Calculated properties

rhombohedral YScO2 (R-3m, no. 166) by r²SCAN => ⟨q_Bader⟩(Y) 2.18 e, ⟨q_Bader⟩(Sc) 0.82 e, ⟨q_Bader⟩(O) -1.50 e
tetragonal CeThSn6 (P4/mmm, no. 123) by r²SCAN => ⟨q_Bader⟩(Ce) 1.31 e, ⟨q_Bader⟩(Th) 1.53 e, ⟨q_Bader⟩(Sn) -0.47 e
triclinic AuSb2Xe2F12 (P-1, no. 2) by r2SCAN+rVV10 => ⟨q_Bader⟩(Au) 0.93 e, ⟨q_Bader⟩(Sb) 3.38 e, ⟨q_Bader⟩(Xe) 0.37 e, ⟨q_Bader⟩(F) -0.70 e
Sr2Zn (Pnma) by r²SCAN => ⟨q_Bader⟩(Sr) 1.11 e, ⟨q_Bader⟩(Zn) -2.22 e
monoclinic Ga2Te2S (Cc, no. 9) by r2SCAN+rVV10 => ⟨q_Bader⟩(Ga) 0.90 e, ⟨q_Bader⟩(Te) -0.44 e, ⟨q_Bader⟩(S) -0.91 e
monoclinic NiPdTe3 (Pm, no. 6) by r²SCAN => ⟨q_Bader⟩(Ni) 0.08 e, ⟨q_Bader⟩(Pd) -0.17 e, ⟨q_Bader⟩(Te) 0.03 e
La2Mo2O7 (Pnnm) by r2SCAN+U => ⟨q_Bader⟩(La) 2.20 e, ⟨q_Bader⟩(Mo) 2.27 e, ⟨q_Bader⟩(O) -1.28 e
orthorhombic TaRhB (Cmcm, no. 63) by r²SCAN => ⟨q_Bader⟩(Ta) 1.57 e, ⟨q_Bader⟩(Rh) -0.69 e, ⟨q_Bader⟩(B) -0.88 e
monoclinic Mn2TeSe3 (Pm, no. 6) by r2SCAN+rVV10 => ⟨q_Bader⟩(Mn) 1.07 e, ⟨q_Bader⟩(Te) -0.24 e, ⟨q_Bader⟩(Se) -0.63 e
monoclinic Ni2Cu2Ga (C2/m, no. 12) by r²SCAN => ⟨q_Bader⟩(Ni) -0.16 e, ⟨q_Bader⟩(Cu) -0.02 e, ⟨q_Bader⟩(Ga) 0.36 e
orthorhombic Ca2Rh3P3 (Immm, no. 71) by r²SCAN => ⟨q_Bader⟩(Ca) 1.41 e, ⟨q_Bader⟩(Rh) -0.42 e, ⟨q_Bader⟩(P) -0.53 e
Ca3Pd6PtB2 (R-3m) by r²SCAN => ⟨q_Bader⟩(Ca) 1.39 e, ⟨q_Bader⟩(Pd) -0.55 e, ⟨q_Bader⟩(Pt) -1.12 e, ⟨q_Bader⟩(B) 0.12 e